Calculated properties

| compound | symmetry | system | theory | substitution energy E_sub [eV] |
|---|---|---|---|---|
| TiCoNiSi6 | P3m1, no. 156 | point defect Cu(Si) (next to 3 Co, 6 Si and 1 Ti), substitution level 1/24 | DFT (r2SCAN) | 0.9 |